First-principles data

Task: estimate the DFT (r2SCAN) result for a neutral missing vanadium atom in TiVO4 (Pmc2_1) (supercell size: 24 atoms).
Answer: mean outward shift of the defect site's first shell of neighbours 0.347 Å and largest shift of a host atom 0.791 Å

Task: estimate the DFT (PBEsol) result for neutral antisite Pd on the Sn sublattice (site 2 of 2) in Pd15AuSn4 (P4/mmm) (supercell size: 40 atoms).
Answer: density of states within about 0.4 eV of the Fermi level 0.810 states/eV per atom

Q: What does DFT (r2SCAN) give for a Ru dopant on a Cd site in chalcopyrite CdGeAs2 (sublattice concentration 1/10)?
A: The lattice constant a is 5.942 Å, the lattice constant c is 11.35 Å, the mean distance from the doped site to its 4 nearest neighbours is 2.367 Å and the change in volume per atom is -0.821 %.

Q: What does DFT (PBEsol) give for ordered Mg1.5Cd0.5Cu3Si (P3m1)?
A: The formation energy is -0.22 eV/atom.

Task: estimate the hybrid DFT (HSE06) result for an As dopant on a C site in CN (Pnnm) (sublattice concentration 1/16) (remark: doubtful: it includes the strain energy of another functional's geometry).
Answer: substitution energy 7.64 eV

Task: estimate the DFT (r2SCAN) result for a neutral P vacancy (site 1 of 2) in TaWMo4P6 (P1) (36-atom cell, from the pure elements).
Answer: formation energy 3.35 eV

Task: estimate the DFT (r2SCAN) result for a (100) slab of YAu3Ga2 (C2/m) (d_slab = 15.2 Å).
Answer: work function 4.51 eV

Task: estimate the hybrid DFT (HSE06) result for Ba5SrSO5 (Cm).
Answer: energy of mixing from Ba5SrO6 and Ba5SrS6 in the C2/m structure 63.85 meV/atom

Task: estimate the r2SCAN+rVV10 result for a neutral missing W atom (site 3 of 3) in ordered WSe1.5Te0.5 (P-6m2) (36-atom supercell, elemental reference states).
Answer: formation energy 5.01 eV

Task: estimate the DFT (LDA) result for Mg5InY8Ga2 (P4/mmm) (middle dopant pair) (remark: doubtful: it includes the strain energy of another functional's geometry).
Answer: interaction energy of the pair (negative for attraction) -0.013 eV

Task: estimate the DFT (r2SCAN) result for a Re dopant on an In site in InBi (P4/nmm) (doped with 12.5% rhenium).
Answer: density of states within about 0.4 eV of the Fermi level 0.630 states/eV per atom

Q: What does r2SCAN+SOC give for neutral antisite C on the S sublattice in Hf4C3S (P6_3/mmc) (supercell size: 48 atoms)?
A: The density of states within about 0.4 eV of the Fermi level is 0.181 states/eV per atom.